Simulation summary

TaFe3 [Pm-3m]; r²SCAN; net spin moment 1.21 μB per atom
Pb₂Sn₃HgTe₆ [P1̄], neutral Sn(Te) center (next to 2 Hg, 1 Pb and 3 Sn), vs. pure elements, 36 atoms/cell; r²SCAN; ΔEf 0.84 eV